{"formula": "AgCoZn2", "sg": "P4/mmm", "xc": "DFT-r2SCAN", "EFG Vzz (Co) [×10²¹ V/m²]": 5.01, "EFG asymmetry (Co)": 0.00, "magnitude of the Co quadrupole coupling constant [MHz]": 50.8, "Co NQR frequency ν_NQR (highest line) [MHz]": 10.9, "EFG Vzz (Ag) [×10²¹ V/m²]": -2.54, "EFG asymmetry (Ag)": 0.00}
{"formula": "Ti3Ni12Ga", "sg": "P-6m2", "xc": "DFT-r2SCAN", "EFG Vzz (Ga) [×10²¹ V/m²]": 0.28, "EFG asymmetry (Ga)": 0.00, "magnitude of the Ga quadrupole coupling constant [MHz]": 1.17, "Ga NQR frequency ν_NQR (highest line) [MHz]": 0.585}
{"formula": "PPbS4Tl", "sg": "P2_1/m", "xc": "r2SCAN+rVV10", "EFG Vzz (Tl) [×10²¹ V/m²]": 4.41, "EFG asymmetry (Tl)": 0.86, "EFG Vzz (Pb) [×10²¹ V/m²]": 17.1, "EFG asymmetry (Pb)": 0.59, "EFG Vzz (P) [×10²¹ V/m²]": 0.67, "EFG asymmetry (P)": 0.59}
{"formula": "BaGa2GeS6", "sg": "P1", "xc": "DFT-r2SCAN", "EFG Vzz (Ba) [×10²¹ V/m²]": 1.24, "EFG asymmetry (Ba)": 0.67, "magnitude of the Ba quadrupole coupling constant [MHz]": 7.07, "Ba NQR frequency ν_NQR (highest line) [MHz]": 3.79, "EFG Vzz (Ge) [×10²¹ V/m²]": 1.56, "EFG asymmetry (Ge)": 0.43}
{"formula": "Bi8K2Se13", "sg": "C2/m", "xc": "r2SCAN+rVV10", "EFG Vzz (K) [×10²¹ V/m²]": -1.06, "EFG asymmetry (K)": 0.93, "magnitude of the K quadrupole coupling constant [MHz]": 1.55, "K NQR frequency ν_NQR (highest line) [MHz]": 0.881}
{"formula": "Al2Mg7Zn2", "sg": "C2/m", "xc": "DFT-r2SCAN", "EFG Vzz (Zn) [×10²¹ V/m²]": 0.88, "EFG asymmetry (Zn)": 0.27, "magnitude of the Zn quadrupole coupling constant [MHz]": 2.59, "Zn NQR frequency ν_NQR (highest line) [MHz]": 0.767, "EFG Vzz (Al) [×10²¹ V/m²]": 1.04, "EFG asymmetry (Al)": 0.62}
{"formula": "Bi3Li2NaS6", "sg": "C2/m", "xc": "DFT-r2SCAN", "EFG Vzz (Na) [×10²¹ V/m²]": 0.27, "EFG asymmetry (Na)": 0.23, "magnitude of the Na quadrupole coupling constant [MHz]": 0.684, "Na NQR frequency ν_NQR (highest line) [MHz]": 0.345, "EFG Vzz (Li) [×10²¹ V/m²]": -0.027, "EFG asymmetry (Li)": 0.59}
{"formula": "Ge2Sb2Y5", "sg": "Cmce", "xc": "r2SCAN+rVV10", "EFG Vzz (Ge) [×10²¹ V/m²]": 4.93, "EFG asymmetry (Ge)": 0.01, "magnitude of the Ge quadrupole coupling constant [MHz]": 23.4, "Ge NQR frequency ν_NQR (highest line) [MHz]": 3.90, "EFG Vzz (Sb) [×10²¹ V/m²]": -4.11, "EFG asymmetry (Sb)": 0.64}